Calculated properties

compound, system, theory, remark, result
clean RuAl(110), "surface Ru atom (bonded to 6 Al and 4 Ru, and to 2 Cl of the adsorbate; 0.2 Å above the adsorbate-free surface's top heavy atom) beside reacted SOCl2 (split into OS (on Al and Ru) and 2 × Cl (on Al and Ru)), coverage 1.00 per nm²", r²SCAN ΔSCF on r²SCAN+rVV10 geometries, "its lab check passed, but had no case like this; other products may be lower", ΔEB(Ru 3d5/2) relative to the substrate line 0.17 eV; ΔBE_initial(Ru 3d5/2) vs. substrate peak 0.36 eV; screening component of the substrate-referenced ruthenium 3d5/2 binding-energy shift -0.19 eV
free-standing (-111) slab of monoclinic (P21/c) HfO2 with 5 cation layers, with 2 × (O replaced by 2 F) on each face per 44 Å² cell, r²SCAN on r²SCAN+rVV10 geometries, not checked against measurements, "surface energy σ (mean of both faces, relative to the crystal and free HF and H2O at 0 K) -0.3 J/m²; energy with respect to the bulk monoclinic (P21/c) phase and isolated HF and H2O molecules at 0 K -74.4 meV per cation; E_sub per substitution of 2 F for one O on the pristine slab, using HF and producing H2O (negative when energetically favoured) -2.088 eV; absolute difference in E_vac between the top and bottom surfaces 0.00 eV"
amorphous Al2O3 with 7.2 OH per nm², "butylamine adsorbed, 1.11 nm² cell", transition-state theory on ωB97M-V//r²SCAN+rVV10, not checked against measurements; one patch of a glass that a learned potential made; the slab has a lower form, "kB T² d ln k_des/dT for molecular desorption at 250 °C 1.59 eV; lg(k_des/s⁻¹), molecular desorption, T = 150 °C -0.7; lg(k_des/s⁻¹), molecular desorption, T = 250 °C 2.9; lg(k_des/s⁻¹), molecular desorption, T = 350 °C 5.4; lg(k_des/s⁻¹), molecular desorption, T = 450 °C 7.1"
x = 1.5 composition of a-SiOₓ modeled by Si44O66, "reaction Si-O + HF → Si-F + H-O of one molecule with one Si-O bond, at one 1.65 Å bond picked for a low product, with the attacked Si bonded to 2 O and 2 Si, and the leaving O to 2 Si at an angle of 153° to the bond, at the transition state", r²SCAN+rVV10, the glass is a bond-switching model, Bader charge on the attacked Si atom 1.76 e; Bader charge of the leaving oxygen -1.56 e; Bader charge q of the F from the incoming molecule -0.81 e; net Bader charge on the transferring H 0.68 e
Ti at the coincidence interface of Mo(110) with Ti-terminated TiN(111), "substituting on the most compressed Mo site, one solute atom per 0.98 nm², matched at 14:13 surface cells, rotated by 0.8°, TiN strained by 0.2% and -2.7%", r2SCAN, "not checked against measurements; an idealized interface, with no sites tried inside the TiN", segregation energy ΔE_seg from a bulk Mo substitutional site (negative if bound) 0.16 eV
"rearranged form of bare C54-TiSi2(001), after adsorbing 0.6 H per nm²", 1.57 nm² cell, r²SCAN+rVV10, from a provisional projection, "mean ICOHP of the intact Ti–Si back bonds before modification, for surface Ti bonded to 1 H of the added atoms -2.02 eV; bond-averaged ICOHP for intact back bonds from surface Ti with 1 added H to neighboring Si, after modification -1.85 eV"
cluster of 4 Cu atoms on α-cristobalite SiO2(101) terminated by 2.4 OSi(CH3)3 and 2.4 OH groups per square nanometer, "lowest form found, unreacted with the surface", HSE06+D3(BJ)//r²SCAN+rVV10, the same calculation in r2SCAN+rVV10 missed its lab check; may include a change of the surface itself; an atom lies within the surface, "per-atom atomisation energy of the adsorbed cluster into gas-phase atoms, leaving the clean slab 1.79 eV; reaction energy for dissociation into adsorbed fragments of 2 and 2 atoms 0.81 eV"
interstitial H in a non-crystalline In-Ga-Zn mixed oxide (In:Ga:Zn = 10:1:1 by moles of metal), -, DD-PBE0, a learned potential made the glass; leaves out levels buried in the valence band, "standard deviation over sites of the occupied Kohn-Sham level of H, charge -1 0.17 eV"